Calculated properties

N on O's site in a stack of monoclinic HfO2(010) between Mo(110) electrodes with 5.6 more O per nm², 9.9 Å from the electrode's outer plane at interface 1, in the monoclinic HfO2, at a site bonded to 3 Hf, 9.4×10¹³ per cm²; DFT-HSE06 (remark: one site in one model); defect charge state q at the Fermi level of the electrode: -1 e; electron transfer to the electrode from the defect (QTAIM/Bader), number of electrons: -0.39; distance from the N atom to its nearest bonded neighbour, Hf: 1.98 Å; Bader charge of the N atom: -1.70 e
an O vacancy in a stack of monoclinic HfO2(010) between W(110) electrodes with 5.6 more O per nm², 7.3 Å from the electrode's outer plane at interface 2, in the monoclinic HfO2, at a site bonded to 3 Hf, 9.4×10¹³ per cm²; LAK (remark: one site in one model; another charge is nearly as low); defect charge state q at the Fermi level of the electrode: 1 e; electron transfer to the electrode from the defect (QTAIM/Bader), number of electrons: 0.42
vacant O site in a stack of (010)-oriented monoclinic ZrO2 between TiN(001) contacts with 5.5×10¹⁴ more O atoms per cm², within the monoclinic ZrO2 layer, d = 6.7 Å from the electrode's outermost plane, interface 2, 3 Zr neighbours, 9.2×10¹³ cm^-2; LAK (remark: one site in one model); defect charge state q at the Fermi level of the electrode: 2 e; electron transfer to the electrode from the defect (QTAIM/Bader), number of electrons: 0.75
oxygen vacancy in TiN(111)/a-HfO2/TiN(111) stack with 5.2 extra O atoms per nm², in a-HfO2, 9.4 Å from the outermost atomic plane of the electrode at interface 1, coordinated by 4 Hf, 8.6×10¹³ cm⁻²; DFT-r2SCAN (remark: one site in one model); defect charge state q at the Fermi level of the electrode: 0.00 e; electron transfer to the electrode from the defect (QTAIM/Bader), number of electrons: 0.07; shortest distance across the vacancy, Hf-Hf: 3.07 Å
an O vacancy in a stack of amorphous HfO2 between TaN(001) electrodes with 4.8 more O per nm², 5.7 Å from the electrode's outer plane at interface 1, in the amorphous HfO2, at a site bonded to 3 Hf, 8.0×10¹³ per cm²; DFT-r2SCAN (remark: one site in one model; only metastable here; another charge is nearly as low); defect charge state q at the Fermi level of the electrode: 0.00 e; electron transfer to the electrode from the defect (QTAIM/Bader), number of electrons: -0.01; shortest distance across the vacancy, Hf-Hf: 3.30 Å
O vacancy in a stack of orthorhombic Hf0.5Zr0.5O2 between W(001) electrodes with 6.0 more O per nm², 7.5×10¹³ defects/cm² in orthorhombic Hf0.5Zr0.5O2, on sites bonded to 2 Hf and 1 Zr, 8.9 Å from the electrode's outermost atomic layer at interface 2; DFT-HSE06 (remark: one site in one model; the charge is unsure); defect charge state q at the Fermi level of the electrode: 2 e
an O vacancy in a stack of amorphous Al2O3 between Mo(110) electrodes, 7.3 Å from the electrode's outer plane at interface 2, in the amorphous Al2O3, at a site bonded to 3 Al, 8.9×10¹³ per cm²; LAK (remark: one site in one model); defect charge state q at the Fermi level of the electrode: 0.00 e
F_O in the Pt(111)/m-HfO2(010)/Pt(111) stack, within the monoclinic HfO2 layer, d = 9.7 Å from the electrode's outermost plane, interface 1, 3 Hf neighbours, 9.4×10¹³ cm^-2; LAK (remark: one site in one model; run without spin); defect charge state q at the Fermi level of the electrode: 1 e; electron transfer to the electrode from the defect (QTAIM/Bader), number of electrons: 0.41; Bader charge of the F atom: -0.82 e
O vacancy in an a-HfO2 stack contacted on both sides by Ti3AlC(001) electrodes, in a-HfO2, 5.3 Å from the outermost atomic plane of the electrode at interface 2, coordinated by 4 Hf, 7.2×10¹³ cm⁻²; DFT-r2SCAN (remark: one site in one model; the oxide holds a little charge at the Fermi level); defect charge state q at the Fermi level of the electrode: 0.00 e
oxygen vacancy in TiN(001)/a-Al2O3/TiN(001) stack with 5.2 extra O atoms per nm², in a-Al2O3, 5.9 Å from the outermost atomic plane of the electrode at interface 1, coordinated by 3 Al, 8.6×10¹³ cm⁻²; LAK (remark: one site in one model); defect charge state q at the Fermi level of the electrode: 2 e; electron transfer to the electrode from the defect (QTAIM/Bader), number of electrons: 0.68
La in place of Al in the a-Al2O3 stack between TaN(001) electrodes, with an added 4.8 O/nm², in a-Al2O3, 8.6 Å from the outermost atomic plane of the electrode at interface 2, coordinated by 4 O, 8.0×10¹³ cm⁻²; DFT-HSE06 (remark: one site in one model; the defect moves or rebonds away from this site); defect charge state q at the Fermi level of the electrode: 0.00 e; electron transfer to the electrode from the defect (QTAIM/Bader), number of electrons: 0.02; distance from the La atom to its nearest bonded neighbour, O: 2.21 Å; Bader charge of the La atom: 2.18 e
Mo on Si's site in a stack of amorphous SiO2 between Mo(110) electrodes with 1.8 more O per nm², 9.1 Å from the electrode's outer plane at interface 1, in the amorphous SiO2, at a site bonded to 4 O, 8.9×10¹³ per cm²; DFT-r2SCAN (remark: one site in one model); defect charge state q at the Fermi level of the electrode: 0.00 e; electron transfer to the electrode from the defect (QTAIM/Bader), number of electrons: -0.05; Bader charge of the Mo atom: 2.29 e; distance from the Mo atom to its nearest bonded neighbour, O: 1.88 Å
N on O's site in a stack of orthorhombic Hf0.5Zr0.5O2 between TiN(111) electrodes with 5.6 more O per nm², 6.3 Å from the electrode's outer plane at interface 1, in the orthorhombic Hf0.5Zr0.5O2, at a site bonded to 2 Hf + 1 Zr, 6.3×10¹³ per cm²; DFT-r2SCAN (remark: one site in one model; the defect moves or rebonds away from this site; the oxide holds a little charge at the Fermi level); defect charge state q at the Fermi level of the electrode: -1 e
oxygen vacancy in TaN(001)/a-SiO2/TaN(001) stack with 4.0 extra O atoms per nm², in a-SiO2, 5.9 Å from the outermost atomic plane of the electrode at interface 1, coordinated by 2 Si, 8.0×10¹³ cm⁻²; LAK (remark: one site in one model); defect charge state q at the Fermi level of the electrode: 0.00 e; electron transfer to the electrode from the defect (QTAIM/Bader), number of electrons: 0.00